With rev-vdW-DF2, we obtain for the band of the umbrella of CH3 bonded to Si (one mode per cell) at the reacting site after the step SiH3CH3(g) → SiH2CH3* + H* (at the two atoms of one dimer (bare Si and bare Ge)) on (2×1) reconstruction of clean Si(001) (lateral cell size 2.4 nm²) (remark: the product may have lower forms) a harmonic normal-mode frequency of 1235 1/cm.
With DFT (PBEsol), we obtain for the band of the C-H stretch of CH3 bonded to C (one mode per cell) at the reacting site before the step O-H* + O-Hf(NEtMe)3* → (O)2Hf(NEtMe)2* + HNEtMe (earlier: Hf(NEtMe)4 binds at O-H and loses NEtMe as HNEtMe) on a-SiO<sub>2</sub> (4.1 OH/nm²) (lateral cell size 1.5 nm²) (remark: such values missed their lab check in r2SCAN+rVV10; one small patch, and a learned potential made the glass) a harmonic normal-mode frequency of 3006 1/cm.